Calculated properties

Formula & Space group & Case & Functional & Remark & Substitution energy [eV] \\
\hline
ReMoS3Te & Pm, #6 & Bi substitutional on Mo (Bi_Mo) (3-fold site), sublattice concentration 1/4 & HSE06 & doubtful: it includes the strain energy of another functional's geometry & 4.15 \\
MAX-phase InZr2N & - & Se substitutional on N (Se_N), sublattice concentration 1/8 & LDA & doubtful: it includes the strain energy of another functional's geometry & 3.88 \\
lanthanum fluorosulfide & P-6m2, #187 & O substitutional on F (O_F), sublattice concentration 1/18 & r²SCAN+rVV10 & - & 2.96 \\
Y2PdCu3Ga4 & C222 & Si substituting for Ga (site 3 of 3), 1 in 12 & HSE06 & - & -0.46 \\
GaAu2Sr & P63/mmc, #194 & Ag substitutional on Au (Ag_Au), sublattice concentration 1/16 & r²SCAN+SOC & doubtful: it includes the strain energy of another functional's geometry & 0.62 \\
Hf3Zr2S4Se6 & - & Bi substituting for Hf (next to 6 Se) in a sheet, 1 in 6 & LDA & doubtful: it includes the strain energy of another functional's geometry & 4.08 \\
Hf4SiC2 & P21/m, #11 & Ge substitutional on C (Ge_C), sublattice concentration 1/8 & PET-OMat-S (machine-learned potential) & - & 2.43 \\
cristobalite-type PNO & I212121, #24 & Si substitutional on P (Si_P), sublattice concentration 1/12 & vdW-DF-C09 & doubtful: it includes the strain energy of another functional's geometry & -0.20 \\